Computed values

Compound  Symmetry  Method  Remark  Net magnetic moment [μB/atom]
Zr3NiSi3  C2/m, no. 12  DFT-r2SCAN  -  0.00
Ca7BeMn8Te8O48  P1  r²SCAN+U  the magnetic order is undecided  0.00
Mg3Zn7Te2O16  C2221, no. 20  DFT-r2SCAN  -  0.00
Cs2TiGeO5  R3, no. 146  DFT-r2SCAN  -  0.00
TiFeCo2  P4/mmm, no. 123  DFT-r2SCAN  -  1.43
Sc2TiB5  Cmcm  DFT-r2SCAN  -  0.00
C2N2Se  Cmce, no. 64  r²SCAN+rVV10  -  0.00
vaterite lutetium borate  C2/c, no. 15  r²SCAN0  -  0.00
ZnGaF5  C2/c, no. 15  HSEsol  -  0.00
SiO2 (silica)  P-62c, no. 190  DFT-r2SCAN  -  0.00
CrNb4V2SiO20  P-4, no. 81  r²SCAN+rVV10  -  0.00
ordered Zr0.25Ti0.75O2  C222, no. 21  DFT-r2SCAN  -  0.00
ZrRhIr2Au2  C2/m, no. 12  DFT-r2SCAN  -  0.00
dolomite-type SrSn(BO3)2  -  DFT-r2SCAN  -  0.00
NaLiCuPO4  C2221, no. 20  DFT-HSE06  -  0.00
Ba2PtO3  Immm, no. 71  r²SCAN+rVV10  -  0.00